DFT results

NbAl$_{3}$ contact on SiGe(100) by r²SCAN → interfacial energy 1.22 J/m^2
LaTe contact on Si(110) by r²SCAN → interfacial energy 0.93 J/m^2
HfRh3 on AlGaN2(0001) by r²SCAN → interfacial energy 1.04 J/m^2
VNi$_{2}$Ga contact on InAlAs$_{2}$(110) by r²SCAN → interfacial energy 0.86 J/m^2
Cr$_{3}$Ge contact on GaN(0001) by r²SCAN → interfacial energy 1.94 J/m^2
Sb contact on InAs(110) by r²SCAN → interfacial energy 0.55 J/m^2
VPt contact on Si(110) by r²SCAN → interfacial energy 0.24 J/m^2
YSe contact on 6H-SiC(000-1) by r²SCAN → interfacial energy 1.65 J/m^2